First-principles data

Q: What does ωB97M-V//ωB97X-D3(BJ) give for the protolytic elimination of CH4 from B(CH3)3 + HCOOH to form B(CH3)2(OCHO) in the gas phase?
A: The Eckart tunneling factor at the highest transition state (100 °C) is 2.9, the Eckart tunneling factor at the highest transition state (200 °C) is 1.9, the Eckart tunneling factor at the highest transition state (300 °C) is 1.5 and the Eckart tunneling factor at the highest transition state (400 °C) is 1.4.

Q: What does ωB97M-V//ωB97X-D3(BJ) give for the gas-phase reaction Ru(tmm)(CO)2 + Si(OOH)(OSiH3)3 → RuH(OOSi(OSiH3)3)(tmm)(CO)2 (second reactant: a molecular model of a hydroperoxide; surface modeled: silica; tmm: trimethylenemethane)?
A: The Eckart tunneling factor at the highest transition state (100 °C) is 1.9, the Eckart tunneling factor at the highest transition state (200 °C) is 1.5, the Eckart tunneling factor at the highest transition state (300 °C) is 1.3 and the Eckart tunneling factor at the highest transition state (400 °C) is 1.2.

Q: What does ωB97M-V//ωB97X-D3(BJ) give for the gas-phase reaction CH3CH2OH + Si(CH3)(OSiH3)3 → CH4 + Si(OSiH3)3(OCH2CH3) (second reactant: a molecular model of a methyl; surface modeled: a low-k organosilicate)?
A: The Eckart tunneling factor at the highest transition state (100 °C) is 3.2, the Eckart tunneling factor at the highest transition state (200 °C) is 1.9, the Eckart tunneling factor at the highest transition state (300 °C) is 1.5 and the Eckart tunneling factor at the highest transition state (400 °C) is 1.4.

Task: estimate the ωB97M-V//ωB97X-D3(BJ) result for the gas-phase protolysis Ru(dmpd)2 + HCl → Ru(dmpd)Cl + Hdmpd (Hdmpd: 2,4-dimethyl-1,3-pentadiene, dmpd: 2,4-dimethylpentadienyl).
Answer: Eckart tunneling factor at the highest transition state (100 °C) 1, Eckart tunneling factor at the highest transition state (200 °C) 1, Eckart tunneling factor at the highest transition state (300 °C) 1 and Eckart tunneling factor at the highest transition state (400 °C) 1

Q: What does ωB97M-V//ωB97X-D3(BJ) give for the gas-phase formation of Al(SiH3)F2 and HF from AlF3 and SiH4 by silylation?
A: The Eckart tunneling factor at the highest transition state (100 °C) is 1, the Eckart tunneling factor at the highest transition state (200 °C) is 1, the Eckart tunneling factor at the highest transition state (300 °C) is 1 and the Eckart tunneling factor at the highest transition state (400 °C) is 1.

Q: What does ωB97M-V//ωB97X-D3(BJ) give for the gas-phase formation of CH3Si(CH3)2SiH3 and HCl from SiCl(CH3)3 and SiH4 by silylation?
A: The Eckart tunneling factor at the highest transition state (100 °C) is 1.2, the Eckart tunneling factor at the highest transition state (200 °C) is 1.1, the Eckart tunneling factor at the highest transition state (300 °C) is 1.1 and the Eckart tunneling factor at the highest transition state (400 °C) is 1.1.

Q: What does ωB97M-V//ωB97X-D3(BJ) give for the gas-phase reaction Si(CH3)3(N(CH3)2) + Si(OH)(OSiH3)3 → Si(OH)(CH3)3 + Si(OSiH3)3(N(CH3)2) (second reactant: a molecular model of a lone silanol; surface modeled: silica)?
A: The Eckart tunneling factor at the highest transition state (100 °C) is 1, the Eckart tunneling factor at the highest transition state (200 °C) is 1, the Eckart tunneling factor at the highest transition state (300 °C) is 1 and the Eckart tunneling factor at the highest transition state (400 °C) is 1.

Task: estimate the ωB97M-V//ωB97X-D3(BJ) result for the gas-phase abstraction Ir(MeCp)(cod) + CH3 → Ir(cyclo[CH2CH2CHCHCH2CHCHCH])(MeCp) + CH4 (cod: 1,5-cyclooctadiene).
Answer: Eckart tunneling factor at the highest transition state (100 °C) 6.2, Eckart tunneling factor at the highest transition state (200 °C) 2.9, Eckart tunneling factor at the highest transition state (300 °C) 2.1 and Eckart tunneling factor at the highest transition state (400 °C) 1.7

Q: What does ωB97M-V//ωB97X-D3(BJ) give for the protolytic elimination of CH4 from In(CH3)3 + HCl to form In(CH3)2Cl in the gas phase?
A: The Eckart tunneling factor at the highest transition state (100 °C) is 1.4, the Eckart tunneling factor at the highest transition state (200 °C) is 1.2, the Eckart tunneling factor at the highest transition state (300 °C) is 1.2 and the Eckart tunneling factor at the highest transition state (400 °C) is 1.1.

Q: What does ωB97M-V//ωB97X-D3(BJ) give for the gas-phase formation of Al(SiH3)(CH3)2 and HCl from Al(CH3)2Cl and SiH4 by silylation?
A: The Eckart tunneling factor at the highest transition state (100 °C) is 0.96, the Eckart tunneling factor at the highest transition state (200 °C) is 0.96, the Eckart tunneling factor at the highest transition state (300 °C) is 0.96 and the Eckart tunneling factor at the highest transition state (400 °C) is 0.96.

Task: estimate the ωB97M-V//ωB97X-D3(BJ) result for the gas-phase silylation MoO2(acac)2 + Si2H6 → MoO2(SiH3)(acac) + SiH3OC(CH3)(CHC(CH3)(O)) (acac: acetylacetonate).
Answer: Eckart tunneling factor at the highest transition state (100 °C) 1, Eckart tunneling factor at the highest transition state (200 °C) 1, Eckart tunneling factor at the highest transition state (300 °C) 1 and Eckart tunneling factor at the highest transition state (400 °C) 1

Q: What does ωB97M-V//ωB97X-D3(BJ) give for the gas-phase reaction MoO2Br2 + HOSiH2OSiH2OH → MoO2(OSiH2OSiH2OH)Br + HBr (second reactant: a molecular model of a pair of neighbouring silanols; surface modeled: silica) (remark: another of the model's groups binds in the highest saddle, which may lie too low)?
A: The Eckart tunneling factor at the highest transition state (100 °C) is 1.1, the Eckart tunneling factor at the highest transition state (200 °C) is 1.1, the Eckart tunneling factor at the highest transition state (300 °C) is 1 and the Eckart tunneling factor at the highest transition state (400 °C) is 1.

Q: What does ωB97M-V//ωB97X-D3(BJ) give for the homogeneous gas reaction in which TaF5 and SiH(CH3)3 swap ligands to yield TaHF4 and SiF(CH3)3?
A: The Eckart tunneling factor at the highest transition state (100 °C) is 1, the Eckart tunneling factor at the highest transition state (200 °C) is 1, the Eckart tunneling factor at the highest transition state (300 °C) is 1 and the Eckart tunneling factor at the highest transition state (400 °C) is 1.

Task: estimate the ωB97M-V//ωB97X-D3(BJ) result for the oxidative addition Rh(acac)(g) + CH3OH(g) → RhH(CH3O)(acac)(g) (acac: acetylacetonate).
Answer: Eckart tunneling factor at the highest transition state (100 °C, singlet path) 1, Eckart tunneling factor at the highest transition state (200 °C, singlet path) 1, Eckart tunneling factor at the highest transition state (300 °C, singlet path) 1 and Eckart tunneling factor at the highest transition state (400 °C, singlet path) 1

Q: What does ωB97M-V//ωB97X-D3(BJ) give for the gas-phase oxidative addition Rh(acac)(cod) + NH3 → RhH(acac)(NH2)(cod) (acac: acetylacetonate, cod: 1,5-cyclooctadiene)?
A: The Eckart tunneling factor at the highest transition state (100 °C) is 2.1, the Eckart tunneling factor at the highest transition state (200 °C) is 1.6, the Eckart tunneling factor at the highest transition state (300 °C) is 1.3 and the Eckart tunneling factor at the highest transition state (400 °C) is 1.2.

Task: estimate the ωB97M-V//ωB97X-D3(BJ) result for the gas-phase protolysis MoF5 + HCl → MoClF4 + HF.
Answer: Eckart tunneling factor at the highest transition state (100 °C) 1.4, Eckart tunneling factor at the highest transition state (200 °C) 1.3, Eckart tunneling factor at the highest transition state (300 °C) 1.2 and Eckart tunneling factor at the highest transition state (400 °C) 1.2

Task: estimate the ωB97M-V//ωB97X-D3(BJ) (ωB97X-V for some structures) result for the homogeneous gas reaction in which Co(CH2CHCH2)(CO)3 and AlCl3 swap ligands to yield CoCl(CO)3 and Al(CH2CHCH2)Cl2.
Answer: Eckart tunneling factor at the highest transition state (100 °C, singlet path) 1, Eckart tunneling factor at the highest transition state (200 °C, singlet path) 1, Eckart tunneling factor at the highest transition state (300 °C, singlet path) 1 and Eckart tunneling factor at the highest transition state (400 °C, singlet path) 1

Task: estimate the ωB97M-V//ωB97X-D3(BJ) result for the protolytic elimination of HCl from BCl3 + NH3 to form BCl2NH2 in the gas phase.
Answer: Eckart tunneling factor at the highest transition state (100 °C) 1.9, Eckart tunneling factor at the highest transition state (200 °C) 1.5, Eckart tunneling factor at the highest transition state (300 °C) 1.3 and Eckart tunneling factor at the highest transition state (400 °C) 1.2

Q: What does ωB97M-V//ωB97X-D3(BJ) give for the gas-phase reaction HfI4 + Si(OCH3)(OSiH3)3 → Hf(OSi(OSiH3)3)I3 + CH3I (second reactant: a molecular model of a methoxy group; surface modeled: silica) (remark: another of the model's groups binds in the highest saddle, which may lie too low)?
A: The Eckart tunneling factor at the highest transition state (100 °C) is 1.3, the Eckart tunneling factor at the highest transition state (200 °C) is 1.1, the Eckart tunneling factor at the highest transition state (300 °C) is 1.1 and the Eckart tunneling factor at the highest transition state (400 °C) is 1.1.

Task: estimate the ωB97M-V//ωB97X-D3(BJ) result for the gas-phase reaction Ni(dmap)2 + H → Ni(CH3N(CH3)CHCH(CH3)O)(dmap) + H2 (dmap: 1-dimethylamino-2-propoxide) (remark: spin-contaminated).
Answer: Eckart tunneling factor at the highest transition state (100 °C) 3.2, Eckart tunneling factor at the highest transition state (200 °C) 2, Eckart tunneling factor at the highest transition state (300 °C) 1.6 and Eckart tunneling factor at the highest transition state (400 °C) 1.4

Task: estimate the ωB97M-V//ωB97X-D3(BJ) result for the homogeneous gas reaction in which CuCl oxidatively adds N2H4 to afford Cu(NH2)2Cl (remark: spin-contaminated).
Answer: Eckart tunneling factor at the highest transition state (100 °C) 1.2, Eckart tunneling factor at the highest transition state (200 °C) 1.1, Eckart tunneling factor at the highest transition state (300 °C) 1.1 and Eckart tunneling factor at the highest transition state (400 °C) 1.1

Q: What does ωB97M-V//ωB97X-D3(BJ) give for the gas-phase reaction MoOF4 + cyclo[NHSiH2NHSiH2] → Mo(cyclo[NSiH2NHSiH2])(OH)F4 (second reactant: a molecular model of a silazane ring of two Si; surface modeled: silicon nitride)?
A: The Eckart tunneling factor at the highest transition state (100 °C) is 2.5, the Eckart tunneling factor at the highest transition state (200 °C) is 1.7, the Eckart tunneling factor at the highest transition state (300 °C) is 1.4 and the Eckart tunneling factor at the highest transition state (400 °C) is 1.3.

Q: What does ωB97M-V//ωB97X-D3(BJ) give for the gas-phase reaction Ru(cyclo[CHCHCHCHN])(EtCp) + SiH(NH2)3 → RuH(cyclo[CHCHCHCHN]) + Si(NH2)3(cyclo[C(CH2CH3)CHCHCHCH]) (second reactant: a molecular model of a hydride on nitride; surface modeled: silicon nitride) (remark: another of the model's groups binds in the highest saddle, which may lie too low)?
A: The Eckart tunneling factor at the highest transition state (100 °C) is 1, the Eckart tunneling factor at the highest transition state (200 °C) is 1, the Eckart tunneling factor at the highest transition state (300 °C) is 1 and the Eckart tunneling factor at the highest transition state (400 °C) is 1.

Q: What does ωB97M-V//ωB97X-D3(BJ) give for the gas-phase reaction RuO4 + SiH3OH → RuO3(OSiH3)(OH) (second reactant: a molecular model of a lone silanol, in its smallest model; surface modeled: silica)?
A: The Eckart tunneling factor at the highest transition state (100 °C) is 2, the Eckart tunneling factor at the highest transition state (200 °C) is 1.5, the Eckart tunneling factor at the highest transition state (300 °C) is 1.3 and the Eckart tunneling factor at the highest transition state (400 °C) is 1.2.